Calculations on dialuminum trisulfide (Al₂S₃) (R3̄c) with GLLB-SC yield a computed band gap E_g of 4.30 eV. Experiment gives Al2S3 (wurtzite) a band gap of 4.1 eV (298 K). With DFT-PBEsol, we obtain for Sr2HfZrO6 (Fm-3m) (at 15 GPa) a computed band gap E_g of 3.61 eV. Calculations on SrLaGaO4 (I4mm) (+1.5% biaxial strain in the (110) plane) with GW (G0W0@PBE) yield a computed band gap E_g of 5.21 eV. Calculations on the Li-Ag-Cu-Bi compound Li₄AgCuBi₂ (R3m) with r²SCAN+SOC yield a computed band gap E_g of 0.00 eV.